chalcopyrite GaCuTe2, +1.5% uniaxial strain along [100] by LDA -> average electron effective mass 0.04 m_0
NaSbV4O12 (P-1), +1% biaxial strain in the (001) plane by r2SCAN -> average electron effective mass 3.30 m_0